First-principles data

Rb2CdSiO4 (space group C2221)
functional: r2SCAN meta-GGA
occupation n_4p per Rb atom: 6.0
rubidium 4p band centre (filled states only, valence band top at zero): -9.66 eV
occupation n_4d per Cd atom: 9.9
cadmium 4d band centre (filled states only, valence band top at zero): -6.70 eV
occupation n_3p per Si atom: 0.9
silicon 3p band centre (filled states only, valence band top at zero): -3.40 eV